r²SCAN run on Ga5Hf3 (Cmcm, #63) finished: formation energy from the elements = -0.52 eV per atom
r²SCAN run on V2CrTe4 (C2/m, #12) finished: formation energy from the elements = -0.54 eV per atom
r2SCAN+rVV10 run on CsKNaBi (P-3m1) finished: formation energy from the elements = -0.53 eV per atom
r²SCAN run on Mn2Ti2C3 (C2/m, #12) finished: formation energy from the elements = -0.54 eV per atom
r²SCAN run on Y2Hf4Al3N3 (C2/c) finished: formation energy from the elements = -1.22 eV per atom
r²SCAN run on Al6AuEu (P4/mmm, #123) finished: formation energy from the elements = -0.38 eV per atom
r²SCAN run on Fe3W4 (P6/mmm, #191) finished: formation energy from the elements = 0.16 eV per atom
r²SCAN run on Ir3RuNi (P21/m, #11) finished: formation energy from the elements = 0.05 eV per atom
r²SCAN run on Al9Zn2Ca3 (Immm, #71) finished: formation energy from the elements = -0.24 eV per atom
r²SCAN run on AuAgPd2Ca4 (R-3m, #166) finished: formation energy from the elements = -0.61 eV per atom
r2SCAN+rVV10 run on Y3Bi2Se (P-3m1) finished: formation energy from the elements = -1.42 eV per atom
r2SCAN+U run on WTi2O6 (C2/m, #12) finished: formation energy from the elements = -2.81 eV per atom